DFT results

DFT-r2SCAN run on Ba2Zn3Al (P-6m2) finished: formation energy = -0.19 eV per atom
DFT (LDA) run on Ba3CaPd (Cm) finished: formation energy = -0.27 eV per atom
DFT-r2SCAN run on Lu3Sb2S (P-3m1) finished: formation energy = -1.45 eV per atom
r2SCAN+U run on Li4Ni(AsO4)2 (P21/c) finished: formation energy = -1.90 eV per atom
DFT-PBEsol run on Ti2Mo2C3 (C2/m) finished: formation energy = -0.62 eV per atom
r2SCAN+rVV10 run on ordered Hg0.25Cd0.75Se (P-43m) finished: formation energy = -0.60 eV per atom
DFT-PBEsol run on Sc3Sb2Se (Immm) finished: formation energy = -1.22 eV per atom
DFT-r2SCAN run on NiAsO3 (P-31m) finished: formation energy = -1.22 eV per atom
DFT-r2SCAN run on Na3BaGe3 (P63/m) finished: formation energy = -0.35 eV per atom
vdW-DF3-opt2 run on NbSe2 (P63mc) finished: formation energy = -0.88 eV per atom
DFT-HSE06 run on chalcopyrite AgGaS2 (I-42d) finished: formation energy = -0.64 eV per atom [lab value: formation enthalpy -302.8 kJ/mol (298 K, EMF)]
r2SCAN+rVV10 run on NaSbP2S6 (P21) finished: formation energy = -0.53 eV per atom
DFT-r2SCAN run on PrAg2Si2 (I4/mmm) finished: formation energy = -0.47 eV per atom
DFT-r2SCAN run on monoclinic yttrium oxide hydroxide finished: formation energy = -2.87 eV per atom
r2SCAN+rVV10 run on NaNb3O6 (Immm) finished: formation energy = -2.77 eV per atom
r2SCAN+U run on Li5Ti2V3O10 (P-1) finished: formation energy = -2.66 eV per atom
B3LYP run on ordered Mg0.25Zn0.75O (Cm) finished: formation energy = -2.00 eV per atom
DFT-PBEsol run on ThMg (P4/nmm) finished: formation energy = 0.05 eV per atom
HSE06+D3 run on wurtzite gallium bismide finished: formation energy = 0.05 eV per atom
r2SCANh run on barium aluminum borate difluoride (P-62c) finished: formation energy = -3.48 eV per atom
DFT-r2SCAN run on Sc6MgIr5 (Immm) finished: formation energy = -0.97 eV per atom
DFT-r2SCAN run on Ta2Al4C5 (R-3m) finished: formation energy = -0.35 eV per atom
DFT-r2SCAN run on LaRuSi (P4/nmm) finished: formation energy = -0.84 eV per atom
DFT-r2SCAN run on MgCdZn2O4 (I-42m) finished: formation energy = -1.80 eV per atom